DFT results

Pd(110) (Fm-3m) on a MnIr(112) (P4/mmm) substrate was studied in r²SCAN+rVV10, where its work of separation equals 5.27 J/m², its shortest distance across equals 2.66 Å and its contact potential equals 0.658 eV.